Calculated properties

Q: What does hybrid DFT (HSE06) give for RuSc2Si2 in C2/m?
A: The calculated band-gap energy is 0.00 eV.

Q: What does DFT (r2SCAN) give for F2K2O5P2 in C2/c?
A: The effective electron mass at 3° to the [101] direction is 0.52 m₀, the me*[010] is 0.57 m₀ and the effective electron mass at 27° to the [10−1] direction is 0.61 m₀.

Q: What does DFT (r2SCAN) give for OOsPY in P4/nmm?
A: The unscreened plasma frequency is 3.21 eV, the Fermi velocity vF (rms) is 5.74 ×10⁵ m/s, the bulk resistivity × electron mean free path is 27.8 ×10⁻¹⁶ Ω m², the smallest intraband plasma frequency is 0.45 eV, the ħω_p (max) is 3.92 eV and the ρ0λ along the best axis is 18.6 ×10⁻¹⁶ Ω m².

Q: What does DFT (r2SCAN) give for Al4Au3La2Zn in P-4m2?
A: The wavelength of the dip in reflectivity is 600 nm and the dip reflectivity R_dip is 48 %.

Task: estimate the DFT (r2SCAN) result for Cu2MnPd in P4/mmm.
Answer: mean atoms-in-molecules (AIM) charge on Mn 0.81 e, mean atoms-in-molecules (AIM) charge on Pd -0.64 e and mean atoms-in-molecules (AIM) charge on Cu -0.08 e

Task: estimate the hybrid DFT (HSE06) result for Ho3Li4TbTe8 in R-3m (remark: 4f levels left out).
Answer: bandgap calculated with spin–orbit coupling (SOC) 1.25 eV

Q: What does DFT (r2SCAN) give for Ni4Sc2Si4Y in Immm?
A: The bare intraband plasma frequency ħω_p is 2.76 eV, the minimum unscreened plasma energy over polarizations is 2.06 eV, the lowest volume plasmon energy Ep is 17.25 eV, the solar absorptance αs (opaque) is 50 %, the luminous transmittance T_lum for a 10 nm thin film is 23 % and the width of the photon-energy range with hyperbolic dispersion is 0.00 eV.

Q: What does DFT (r2SCAN) give for Ge3La6N2 in I4/mmm?
A: The real part of the dielectric function at 633 nm is 9.0 and the Im(ε) at 633 nm is 13.

Task: estimate the r2SCAN+rVV10 result for C15H10CsNO4 in P21.
Answer: effective hole mass for density of states calculations 3.9 m₀, valence band effective density of states Nv at 300 K 1.9e+20 per cm³ and energy offset between the first and second valence bands 0.01 eV

Q: What does DFT (r2SCAN) give for Cu5Pt in Cm?
A: The shortest Cu–Cu bond length is 2.46 Å and the nearest-neighbour bond length d(Pt–Cu) is 2.58 Å.

Task: estimate the DFT (r2SCAN) result for HfNbCu2Sn4 in P4mm.
Answer: L* value 80, redness (a*) -1, CIELAB b* 3 and C*ab 3

Q: What does DFT (r2SCAN) give for Hf2InO12P3 in R-3c?
A: The ab-plane hole mass is 18 m₀ and the hole effective mass along [001] is 6.3 m₀.